First-principles data

Na2HgSnSe4 (space group I-4, tetragonal)
functional: rev-vdW-DF2
E_f: -0.58 eV/atom

Zn3PI3 (space group Pm, monoclinic)
functional: PET-OMAD-S (machine-learned potential)
E_f: -0.53 eV/atom

La2LuO3 (space group P-3m1, trigonal)
functional: HSE06
remark: doubtful: it includes the strain energy of another functional's geometry
E_f: -2.86 eV/atom

LiGeP (space group R3m, rhombohedral)
functional: SCAN
remark: doubtful: it includes the strain energy of another functional's geometry
E_f: -0.21 eV/atom

SrCuNiP2 (space group I-4m2, tetragonal)
functional: rSCAN
E_f: -0.72 eV/atom

LaScGe2O7 (space group C2)
functional: PBEsol
E_f: -2.62 eV/atom

HfCu4Al (space group F-43m, cubic)
functional: revTPSS
E_f: -0.19 eV/atom

ZnInAl (space group P4/nmm, tetragonal)
functional: r2SCAN
E_f: 0.05 eV/atom

SrOCl (space group C2/m, monoclinic)
functional: r2SCAN+rVV10
remark: doubtful: it includes the strain energy of another functional's geometry
E_f: -2.51 eV/atom

AuCuGa2Se4 (space group I-4)
functional: r2SCAN
E_f: -0.47 eV/atom

CsKCdO2 (space group C2/m, monoclinic)
functional: r2SCAN
E_f: -1.22 eV/atom

ZrCu2Ge (space group P6_3/mmc, hexagonal)
functional: HSE06
remark: doubtful: it includes the strain energy of another functional's geometry
E_f: -0.36 eV/atom

VMnIrNi (space group Pmmm, orthorhombic)
functional: LDA
remark: doubtful: it includes the strain energy of another functional's geometry
E_f: -0.24 eV/atom

PbSn5Se6 (space group C2/m, monoclinic)
functional: LDA
remark: doubtful: it includes the strain energy of another functional's geometry
E_f: -0.43 eV/atom

GaAlNP (space group Cc, monoclinic)
functional: PET-OMat-S (machine-learned potential)
E_f: -0.61 eV/atom

LiAg3 (space group Pm-3m, cubic)
functional: PET-MAD-S 1.6 (machine-learned potential)
E_f: -0.11 eV/atom